Calculated properties

PET-OMAD-S (machine-learned potential) gives cubic Y<sub>2</sub>CuAl (Fm-3m) (remark: without LO-TO splitting) a highest optical phonon frequency at Γ of 249 cm-1.